Calculated properties

r²SCAN predicts that substitutional Au at the Σ5(310)[001] symmetric tilt grain boundary in fcc Cu (GB coverage of one Au atom per 0.20 nm², uniaxial strain along the GB normal at 0 K with no lateral strain, 40-site bicrystal supercell, shortest dimension 3.6 Å, 12 Å between GBs, zero strain at the solute-free bicrystal length, positive in tension) (remark: not fully relaxed) has a normal stress (at 19.5% strain) of 11.4 GPa and a normal stress (at 21% strain) of 11.9 GPa.